| Crystal | Space group | System | Functional | Remark | Electron effective mass [m_e] |
|---|---|---|---|---|---|
| HfPtSi | F-43m | +2.4% biaxial strain in the (001) plane | AM05+SOC | - | 1.25 |
| AgNa3Br4 | Pm-3m, #221 | - | AM05 | - | 0.26 |
| GaB2N2P | I-4m2, #119 | - | r²SCAN+rVV10 | doubtful | 0.48 |
| HfSiC2 | R3m, #160 | - | LDA | doubtful | 0.65 |